r2SCAN run on TiTaN2 (I41/amd), added Sb atom, an ordered alloy, having taken the site of one N, which it pushed off finished: Bader charge of Sb = -0.92 e, magnetic moment of Sb = 0 μB, relaxation volume = 34.8 Å³, shortest Sb-Ti distance = 2.45 Å, shortest Sb-Ta distance = 2.53 Å, shortest Sb-N distance = 2.74 Å
r2SCAN run on wolfram (Im3̄m), vacancy-mediated migration of Sb, on W's site, paired with a vacancy of W finished: Bader charge of Sb (in the lowest state) = -0.32 e, magnetic moment of Sb (in the lowest state) = 0 μB, relaxation volume (in the lowest state) = -2.1 Å³, shortest Sb-W distance (in the lowest state) = 2.73 Å